{"compound": "Zn7S3Te3Se", "space_group": "Cm", "method": "PBEsol", "electron effective mass m* [m_e]": 0.11}
{"compound": "MgAlGaSe2Te2", "space_group": "C2, No. 5", "method": "MS2", "remark": "doubtful", "electron effective mass m* [m_e]": 0.39}
{"compound": "Y2NiZnO6", "space_group": "R-3, No. 148", "method": "r²SCAN", "electron effective mass m* [m_e]": 2.28}
{"compound": "Pb2GeBr6", "space_group": "P-31m", "system": "sheet, 2 layers", "method": "LDA", "electron effective mass m* [m_e]": 0.30}